DFT results

r²SCAN run on Ba2LaAg5O6 in C2/m, No. 12 finished: quadrupole coupling size (La) = 44.1 MHz, highest NQR line (La) = 9.42 MHz